DFT results

With PBEsol, we obtain for Ge3Si3N8 (Cc) an electron effective mass of 0.38 electron masses.
Calculations on LuInGaAlO6 (Cm) (+1.2% uniaxial strain along [010]) with PBEsol yield an electron effective mass of 0.28 electron masses.
With GFN1-xTB (tight binding), we obtain for ordered Ge₀.₅Si₂.₅N₄ (I4̄, tetragonal) (+4.5% biaxial strain in the (100) plane, other dimensions held) an electron effective mass of 0.76 electron masses.
With TPSS, we obtain for Sn3ZnS4 (P3m1) an electron effective mass of 0.87 electron masses.
With PBE, we obtain for ordered Ge₀.₅Si₀.₅O₂ (Pc, monoclinic) (+1.5% uniaxial strain along [010]) an electron effective mass of 0.63 electron masses.
With PBEsol, we obtain for pyrochlore La₂Zr₂O₇ (-2.4% uniaxial strain along [001]) an electron effective mass of 0.94 electron masses.
Calculations on PbBi2TiO6 (R3) (+2% biaxial strain in the (0001) plane) with LDA+U yield an electron effective mass of 0.71 electron masses.
Calculations on ScInAl2N4 (P3m1) (-2.25% biaxial strain in the (11-20) plane) with PBE yield an electron effective mass of 0.28 electron masses.
With PBE, we obtain for ordered CuGa₀.₅Al₀.₅O₂ (P3̄m1, trigonal) an electron effective mass of 0.55 electron masses.
With PBE, we obtain for tetragonal PbTiO₃ (+1.5% uniaxial strain along [001]) (remark: doubtful: it relaxed to a cell whose proportions differ from the given one's by over 8%) an electron effective mass of 0.98 electron masses.
Calculations on CSiO4 (I41md) (-1.2% uniaxial strain along [110]) with r2SCAN yield an electron effective mass of 0.49 electron masses.
With PBE, we obtain for ordered Sc₀.₅Ga₀.₅N (R3̄m, rhombohedral) (+1.5% uniaxial strain along [0001], other dimensions held) an electron effective mass of 0.52 electron masses.
With PBE, we obtain for CsPbBr₂I (Amm2, orthorhombic) (+3% uniaxial strain along [100], other dimensions held) an electron effective mass of 0.21 electron masses.
With PBEsol, we obtain for Ge₇SeTe₆ (R3, rhombohedral) (-1.2% biaxial strain in the (0001) plane) an electron effective mass of 0.12 electron masses.
With GFN1-xTB (tight binding), we obtain for HfGeSi4N8 (R3m) an electron effective mass of 1.31 electron masses.
Calculations on Zn₃SSe₂ (Cmc2₁, orthorhombic) (-3% biaxial strain in the (100) plane) with PBE yield an electron effective mass of 0.13 electron masses.